Simulation summary

rSCAN run on Ti4TaN5 (Immm) finished: electronic density of states near the Fermi level (within about 0.2 eV) = 0.419 states/eV per atom
DFT-PBEsol run on rhombohedral Li2NbVF6 (R3), sheared by +1.12% between the [0001] and [11-20] axes (remark: doubtful) finished: average nearest-neighbor distance = 1.983 Å, smallest first-neighbour distance of lithium = 1.936 Å, longest Li bond length in the first coordination shell = 2.113 Å
DFT-PBEsol run on monoclinic ReTcB4 (C2/m) finished: smallest first-neighbour distance of rhenium = 2.219 Å, longest Re bond length in the first coordination shell = 2.245 Å
DFT (r2SCAN) run on orthorhombic Ga4PAs3 (Amm2), biaxial ε∥ = +1.5%, (001) plane finished: volume = 22.5 A^3/atom
DFT-PBEsol run on gamma-Ge3N4 (Fd-3m) finished: ε(0) = 15.6 [expt.: Ge3N4 (phase not stated): static permittivity = 6.5 (film)]
r2SCAN+D3(BJ) run on WMoP2I2 (Pmc21), -3% biaxial strain in the (010) plane finished: volume = 21.4 A^3/atom
MACE-MPA-0 (machine-learned potential) run on CaF2 (Fm-3m), -1% uniaxial strain along [001] finished: E_strain = 0.550 meV atom⁻¹, stress along the uniaxial loading direction (positive for tension) = -1.255 GPa
DFT-PBEsol run on hexagonal Be2Mn (P63/mmc) finished: electronic density of states near the Fermi level (within about 0.4 eV) = 0.631 states/eV per atom
DFT-PBE run on monoclinic CsH2AsO4 (P21/m), +1% [100] uniaxial strain finished: unit-cell parameter a = 5.243 Å, unit-cell edge length b = 6.636 Å, length of lattice vector c = 8.153 Å, theoretical density = 3.360 g cm⁻³, average nearest-neighbor distance = 1.518 Å, smallest first-neighbour distance of cesium = 3.194 Å [expt.: unstrained CsH2AsO4 (I-42d): density = 3.53 g/cm³ (single crystal)]
DFT-PBE run on tetragonal SrHfO3, biaxial ε∥ = -0.8%, (001) plane finished: electron effective mass m* = 0.64 m_e
SevenNet-0 (machine-learned potential) run on rhombohedral CdPbSSe (R3m) finished: min. optical phonon freq. at Γ (imag. as negative) = 50.31 cm^-1
DFT-PBE run on rhombohedral Hf5C2N3 (R-3m), biaxial ε∥ = -4.5%, (0001) plane finished: unit-cell parameter a = 3.097 Å, length of lattice vector c = 40.88 Å, theoretical density = 14.07 g cm⁻³, average nearest-neighbor distance = 2.234 Å, smallest first-neighbour distance of nitrogen = 2.226 Å, longest N bond length in the first coordination shell = 2.280 Å